Calculated properties

Crystal & Space group & Case & Functional & Remark & Result \\
\hline
exit-channel complex of the gas-phase Ta(CH3)Cl4 + Al(CH3)3 → Ta(CH3)2Cl3 + Al(CH3)2Cl ligand exchange & - & singlet spin state & ωB97X-D3(BJ) & - & r_Al–Cl (bond formed during the reaction) 2.25 Å; Mayer bond index of the Al-Cl bond that the reaction creates 0.70 \\
zinc-blende GeSi & F-43m & Au on Ge's site, ordered model, charge +1 & DFT (PBEsol) & rough, as its electronic state depends on the k-points; the force constants are rough & smallest eigenvalue of the on-site force-constant matrix of Au 8.5 eV/Å²; Au self-force constant in the principal direction of intermediate stiffness 8.5 eV/Å²; Au self-force constant along the stiffest principal axis 13.6 eV/Å² \\
V2AlC & P63/mmc & N migration by the interstitial mechanism, at the highest saddle for diffusion within the (001) plane, N next to 2 Al and 1 V & DFT (r2SCAN) & - & energy ħω of the lower of the two N modes transverse to the diffusion path (frozen lattice) 67 meV; higher N vibrational frequency ħω normal to the jump path in a rigid host lattice 87 meV \\
a-As2Se3 & - & reaction Se-Se + H2 → Se-H + H-Se of one molecule with one Se-Se bond, at one 2.37 Å bond picked for a low product, with the attacked Se bonded to 1 Se and 1 As, and the leaving Se to 1 Se and 1 As at an angle of 97° to the bond & PBE0-D3(BJ) on r²SCAN+rVV10 geometries & the same calculation in r2SCAN+rVV10 missed its lab check on reaction energies; a learned potential made the glass & reaction energy ΔE referenced to the isolated molecule and the bare glass, negative if favorable -0.11 eV \\
amorphous Ga-Zn oxide (Ga:Zn = 1:5) & - & O atom (bonded to 1 Ga and 3 Zn at 1.84 to 2.05 Å), defect-free, quenched sample 3 & LAK on r²SCAN geometries & such values missed their lab check; a learned potential made the glass & C_Q (e²qQ/h) of ¹⁷O -3.00 MHz \\
fifth transition state in the aqueous cleavage of the Si-O bond of SiF3-OTi(OH)3 (a cluster model of a silicate of Ti) by HF & - & 3 further explicit waters, etchant at 1 mol/L, associative path; at this point: Si-O breaks & B3LYP-D4/C-PCM & - & Si–O(leaving group) distance 2.630 Å; magnitude of the imaginary vibrational frequency 58 cm⁻¹ \\
cubic BN & - & complex formed by a B vacancy and a substitutional Ti impurity at the B site, most stable configuration on the diffusion path & hybrid DFT (HSE06) & not checked against measurements & lowest principal value of the elastic dipole tensor for q = -2, EF = E_VBM (positive = expansive) 11.4 eV; intermediate principal value of the elastic dipole tensor (positive = expansive) for charge state -2, Fermi level at the VBM 33.7 eV; elastic dipole tensor, max. principal value (q = -2, EF at VBM, > 0 for expansion) 43.6 eV \\
amorphous In-Ga-Zn-O (In:Ga:Zn = 3:1:1) & - & In atom (bonded to 6 O; to 5 O without the defect; 3.03 Å from the defect) at an O vacancy (charge +2; the missing O was bonded to 3 In; nearest metals In at 2.4 Å, In at 2.5 Å, In at 3.0 Å, Zn at 3.1 Å and In at 3.2 Å) & HSE06 on r²SCAN geometries & such values missed their lab check, which had only other elements; a learned potential made the glass & C_Q(¹¹⁵In) -141 MHz \\
clean β-Si3N4(0001) surface & - & band of the symmetric C-H stretch of CH3 bonded to Si (one mode per cell) at the reacting site after the step SiMe3(NMe2) → SiMe3* + NMe2*, computational cell 1.5 nm² in area & rev-vdW-DF2 & such values missed their lab check in r2SCAN+rVV10; the product may have lower forms & band position (harmonic approximation) 2940 cm⁻¹ \\
α-Ga2O3 (R-3c) with 1.56 at.% of the Ga sublattice occupied by Mo (6.5×10^20 cm^-3) & - & periodic dopants in the neutral charge state, lattice vectors of the r2SCAN-relaxed undoped host, spin-orbit effects omitted & TASK on r²SCAN geometries & not checked against measurements & ε̄_d(maj) − EV of the Mo d level in the conduction band, majority spin 7.02 eV; Ed,min − EV for the majority-spin Mo d level in the conduction band 6.87 eV; top of the spin-majority Mo d-derived band in the CB, measured from the VBM 7.26 eV; occupation of the Mo d level in the conduction band in the majority-spin channel 0.0 %; Mo weight of the majority-spin Mo d level in the conduction band 47 % \\
cubic Sc2O3 & Ia-3 & Li on Sc's site, on the 8a site with 6 O neighbours at a mean 2.12 Å & DD-RSH-CAM & - & PL FWHM (300 K, electron capture, initial charge -1) 0.76 eV \\
amorphous In-Zn oxide (In:Zn = 1:3) & - & O atom (neighbours Zn at 1.93 Å (which has 4 O), Zn at 2.03 Å (4 O), Zn at 2.11 Å (4 O), In at 2.15 Å (5 O); 2.37 Å from the defect) at an O vacancy with one H 3.5 Å away (charge -1; as H on metal; the missing O was bonded to 1 In and 3 Zn; the metals nearest to the vacant site are Zn at 1.5 Å, Zn at 2.0 Å, Zn at 2.1 Å, In at 2.1 Å and In at 3.5 Å) & r²SCAN ΔSCF & not checked against measurements; a learned potential made the glass; it may ionize in a larger cell; metals trap two of the electrons, and in HSE06 such forms are almost never as stable as charge +1; without the cell's charged background, about 0.2 eV higher per unit of positive charge & O 1s core-level binding energy shift relative to the O average in the defect-free film -0.32 eV \\
*HI → *H + *I on Mo(321), I precoverage 6.3 atoms/nm² & - & slab area 1.11 × 10⁻¹⁴ cm² per cell & rev-vdW-DF2 & this method missed its lab check on clean surfaces' barriers; any barrier to entering the layer is left out & transition-state energy referenced to the vapor-phase reactant -0.42 eV \\
monoclinic ZrO2 & P2_1/c & complex formed by an O vacancy and a substitutional La impurity at the Zr site, charge -2, spin 1/2, on the O site with 3 Zr at a mean 2.09 Å, about C1 symmetry, nucleus: Zr with 7 O at 2.06 to 2.26 Å, 3.55 Å from the atom with the most spin & PBEsol on HSE06 geometries & - & N↑ − N↓ in the atom's Voronoi cell 0.009 electrons \\
Ta2N & P-31m & Br migration by the interstitial mechanism, in the fastest direction, within the (001) plane, under 1 bar each of HBr and H2, as if the solution stayed dilute and no compound formed & r²SCAN+rVV10 + harmonic transition-state theory on rescaled r²SCAN geometries and vibrations & not checked against measurements; the lowest interstitial has a host atom off its site, which may take a high barrier to reach; in the undisturbed crystal it would dissolve less, bind to vacancies more strongly and perhaps move faster; the small cell strains the interstitial, raising its energy; the small cell strains the saddle, raising its energy; reaching this path from the most stable site may cost more & log₁₀[Φ/(atoms m⁻¹ s⁻¹)] at 100 °C -100.8; log₁₀[Φ/(atoms m⁻¹ s⁻¹)] at 400 °C -48.8; log₁₀[Φ/(atoms m⁻¹ s⁻¹)] at 800 °C -24.6 \\
Si-O hydrolysis of SiF3-OAl(OH)2(H2O) (Al silicate cluster) aided by H3PO4(aq) & - & associative pathway, 3 additional explicit waters, etchant concentration 1 mol/L & ωB97M-V/SMD//B3LYP-D4 & this method missed its lab check; in ωB97M-V/SMD it lies below a neighboring minimum, so is no barrier from that side; includes the metal's uptake of water; the metal may hold too few waters; forms with a further bridge, which can be much lower, were left out & Gibbs free energy of TS3 (H transfer) relative to the separated reactants at 25 °C -27.6 kJ mol⁻¹ \\